HSE gives BiSb3Si6S18 in P3 (remark: doubtful: the cell and its end members may not have kept one structure) a mixing enthalpy with respect to P63/m Bi<sub>2</sub>Si<sub>3</sub>S<sub>9</sub> and P63/m Sb<sub>2</sub>Si<sub>3</sub>S<sub>9</sub> of 1.075 meV/atom. PET-MAD-S 1.6 (machine-learned potential) gives Bi3 S18 Sb1 Si6 in P3 (remark: doubtful: the cell and its end members may not have kept one structure) a mixing enthalpy with respect to P63/m Bi<sub>2</sub>Si<sub>3</sub>S<sub>9</sub> and P63/m Sb<sub>2</sub>Si<sub>3</sub>S<sub>9</sub> of 1.110 meV/atom.